DFT results

Tl₂SnI₄ in #65
functional: r2SCAN+rVV10
n-type DOS effective mass: 0.92 m₀
conduction band effective density of states N_c at room temperature: 2.2e+19 per cm³
energy of the next conduction band above the lowest one: 0.27 eV
m_h: 0.43 m₀
valence band DOS mass: 0.42 m₀
effective density of states for holes at room temperature: 6.8e+18 per cm³

Gd₃YV₄O₁₆ in #21
functional: DFT-r2SCAN
n-type DOS effective mass: 0.92 m₀
conduction band effective density of states N_c at room temperature: 2.2e+19 per cm³
gap to the next-higher conduction band in the same spin channel: 0.35 eV
E_CBM(opposite spin) − E_CBM: 0.03 eV
m_h: 5.0 m₀
valence band DOS mass: 6.6 m₀